Compound	Case	Theory	Remark	Ground-state Bader charge of Ir [e]	Bader charge on core-ionised Ir, counting the hole's positive charge [e]
p(2×2)-O/Ir(111) (0.25 ML, fcc hollow)	surface Ir atom (bonded to H and 9 Ir; 1.2 Å below the adsorbate-free surface's top heavy atom; one of 2 alike) beside intact adsorbed Ta(NMe2)5, coverage 0.98 per nm²	r2SCAN on r2SCAN+rVV10 geometries	at best metastable, as a reacted form is lower	-0.04	-0.20